Calculated properties

With PET-OMat-S+D3(BJ) (machine-learned potential), we obtain for ordered InP<sub>0.125</sub>As<sub>0.875</sub> (R3, No. 146) a compression modulus of 55 GPa.
With DFT (PBEsol), we obtain for Zn<sub>3</sub>InAlO<sub>6</sub> (R3m, No. 160) (under 3 GPa pressure) a unit cell dimension a of 3.276 angstrom, a unit-cell parameter c of 41.44 angstrom, a crystallographic density D<sub>x</sub> of 5.612 g/cm3, an average nearest-neighbour interatomic distance of 1.963 angstrom, a smallest first-neighbour distance of indium of 1.918 angstrom and a longest In–X distance (X = first-shell neighbor) of 1.918 angstrom.